Simulation summary

Within HSE06 hybrid DFT, Ga₅AlSb₄As₂ (P3m1, no. 156) is found to have a density of states within about 0.4 eV of the Fermi level of 0.035 states/eV per atom, a shear modulus (Hill average) of 34.15 GPa, a Young's modulus (Hill average) of 84.78 GPa, an elastic constant C11 of 100.2 GPa, an elastic constant C12 of 32.28 GPa and an elastic constant C13 of 26.39 GPa. Within DFT-LDA, beta-WB (Cmcm) (+2.4% uniaxial strain along [010], other dimensions held) is found to have a density of states within about 0.2 eV of the Fermi level of 0.426 states/eV per atom and a mean Fermi velocity of 6.415 10⁵ m/s. Within RPA@r2SCAN, Cs₂H₂S (I4/mmm, no. 139) is found to have a formation energy of -0.8 eV per atom. Au₂ZnGeSe₄ (I4̄, no. 82) was studied in DFT (PBEsol), where its volume equals 24 Å³ per atom.